First-principles data

With BEEF-vdW on rescaled rev-vdW-DF2 geometries, we obtain for Ta in place of one Mo atom 1.4 Å below the Mo(100) surface (remark: the same calculation in rev-vdW-DF2 missed its lab check on pure metals) a Ta-for-Mo substitution energy vs. solid tantalum and molybdenum of -0.31 eV and a segregation energy ΔE$_{seg}$ referenced to a like site 4.6 Å beneath the surface (negative values favour this site) of 0.03 eV.
Calculations on Sn substituting for one Rh atom at a depth of 1.2 Å in Rh(110) with RPBE on rescaled rev-vdW-DF2 geometries (remark: the same calculation in rev-vdW-DF2 missed its lab check on pure metals) yield an E$_f$(Sn_Rh) with μ_Sn from solid α-Sn and μ_Rh from solid Rh of -1.10 eV.
With rev-vdW-DF2, we obtain for Ag in place of one Si atom in the top plane of the Ni/Si-terminated NiSi(111) surface (axes b < a < c) (remark: this method missed its lab check on pure metals) an Ag-for-Si substitution energy vs. solid silver and silicon of 0.79 eV and a segregation energy ΔE$_{seg}$ referenced to a like site 4.9 Å beneath the surface (negative values favour this site) of -1.08 eV.
With BEEF-vdW on rescaled rev-vdW-DF2 geometries, we obtain for F in place of one Si atom 4.5 Å below the Si-terminated CoSi2(111) surface (F relaxes off the site) (remark: the same calculation in rev-vdW-DF2 missed its lab check on pure metals; the thin clean slab is slightly more stable with its upper planes slid) a substitutional formation energy E$_f$ (μ_F from gaseous HF minus 1/2 H$_2$, μ_Si from bulk solid Si) of 2.69 eV and a segregation energy ΔE$_{seg}$ referenced to a like site 6.1 Å beneath the surface (negative values favour this site) of -0.09 eV.